1. self-trapped holes (a peroxide at charge +2) in amorphous In-Zn oxide (In:Zn = 5:1), on atoms within a few Å of a VBM O site, originally bonded to In at 2.16, 2.16, 2.25 and 2.49 Å, E_F at the CBM, relative to the perfect film: DD-PBE0 (remark: a learned potential made the glass; not checked against measurements, and a related check on crystals missed; one site in one model) energy required to form the defect in charge state +2 2.76 eV
2. gas-phase dissociative ionization e⁻ + NiH(dmamp) → Ni(dmamp)⁺ + H + 2 e⁻, dmamp: 1-dimethylamino-2-methyl-2-propoxo: ωB97M-V//ωB97X-D3(BJ) (remark: not checked against measurements) 0 K thermochemical limit for the reaction 9.19 eV
3. zinc-blende InP (space group F-43m), N on P's site next to O on P's site, charge 0, spin 1/2, about Cs symmetry, nucleus: In with 1 N at 2.25 Å and 2 P at 2.63 Å, with the most spin: DFT-HSE06 (remark: the isotropic part lacks core polarization) isotropic hyperfine coupling constant a_iso for ¹¹⁵In 3428 MHz, ¹¹⁵In anisotropic HF coupling A_aniso (A∥ = A_iso + 2A_aniso) 82.6 MHz
4. the gas-phase dissociation Pt(CO)2(PMe3) → Pt(CO)(PMe3) + CO: PBE0-D3(BJ)//ωB97X-D3(BJ) (remark: not checked against measurements) BDE(0 K) 1.14 eV
5. indium gallium zinc oxide (space group P2/m, No. 10), Re dopant on a Ga site, Ga and Zn ordered in rows, charge +1, spin 3/2, about C1 symmetry, nucleus: Zn with 4 O at 1.95 to 1.98 Å, 3.52 Å from the atom with the most spin: DFT-HSE06 (remark: the isotropic part lacks core polarization) ⁶⁷Zn A-tensor principal value closest to zero 8.50 MHz, principal component of A(⁶⁷Zn) with the second-largest absolute value 8.56 MHz, ⁶⁷Zn HFC tensor eigenvalue of greatest magnitude 10.0 MHz
6. reaction Al(N(CH3)2)Cl* → AlCl* + N(CH3)2* on Al/Cu-terminated θ-CuAl2(101): harmonic transition-state theory on RPBE//rev-vdW-DF2 log10 k_fwd (s⁻¹) at 200 °C 7.9, log10 k_fwd (s⁻¹) at 300 °C 8.9, log10 k_fwd (s⁻¹) at 400 °C 9.6, log10 of the site-normalized backward rate constant in s⁻¹ at unit coverages, 300 °C 9.1
7. GaF3(01-12) with one added GaF3 unit, reaction Ga(OCH3)2* + F* → GaF(OCH3)2(g) at the added Ga atom (originally bonded to 6 F), 2.01 nm² supercell: RPBE//r2SCAN+rVV10 (remark: not checked against measurements) energy required for desorption of the etch product 1.47 eV
8. wurtzite aluminium nitride, complex of interstitial H and a Zn dopant on an Al site, spin magnetic moments of 1 and 0 μB in charge states -1 and -2, respectively: HSE06 + one-dimensional multiphonon theory (remark: one charge is never the lowest (negative U); the pair isn't bound at some charges; such values missed their lab check badly, and real capture can be far faster) electron-capture cross section of the -1 charge state at room temperature, direct multiphonon process 1.4e-18 cm², electron-capture cross section of the -1 charge state at 150 K, direct multiphonon process 2.1e-19 cm², electron-capture cross section of the -1 charge state at 450 K, direct multiphonon process 4.8e-18 cm², electron capture coefficient C_n at room temperature by direct multiphonon capture, initial charge state -1 2.9e-11 cm³/s, E_a of the electron capture cross section around 300 K, defect initially in charge state -1 0.08 eV
9. bare Pt(111), C atom (bonded to O and Mo; one of 3 alike) of intact adsorbed Mo(CO)6, coverage 0.94 per nm²: r2SCAN ΔSCF on r2SCAN+rVV10 geometries (remark: not checked against measurements; at best metastable, as a reacted form is lower) C 1s core-level shift (work function of the adsorbate-free surface added) with respect to C bound to O and Mo in gaseous molybdenum hexacarbonyl -1.84 eV, initial-state part of the C 1s shift (relative to C bonded to O and Mo in gaseous hexacarbonylmolybdenum, after adding the adsorbate-free surface's work function) 0.66 eV, final-state (screening) part of the C 1s shift (relative to C bonded to O and Mo in gaseous hexacarbonylmolybdenum, after adding the adsorbate-free surface's work function) -2.50 eV
10. gaseous SiF3(NiPr2), name: (diisopropylamino)trifluorosilane: binary-encounter-Bethe (BEB) theory on G0W0 levels//ωB97X-D3(BJ) (remark: this method missed its lab check) peak electron-impact total ionization cross section (TICS) 24.2 Å²
11. initially bare Si(111), with adatoms and rest atoms (2×2), after adsorbing 10.4 Br per nm², reaction Br(g) → Br(surface), 1.53 nm² cell: r2SCAN+rVV10 (remark: this method missed its lab check on metals; a rebuilt layer, which a real surface needn't reach) mean energy of reaction for building up this coverage from zero -3.22 eV
12. gold dialuminide (space group Fm-3m, No. 225), vacancy-assisted Cr migration, replacing aluminum, with an aluminum-site vacancy as its partner: RPBE on r2SCAN geometries (remark: the same calculation in r2SCAN missed its lab check) diffusion activation energy at constant vacancy concentration 0.84 eV